DFT results

| Compound | Symmetry | Functional | Remark | Formation energy referenced to the P4/mmm phases of Sn$_3$GeTe$_4$ and Sn$_3$GeSe$_4$ [meV/atom] |
|---|---|---|---|---|
| Sn6Ge2Te3Se5 | I4/mmm | LDA | doubtful: it includes the strain energy of another functional's geometry | 14.22 |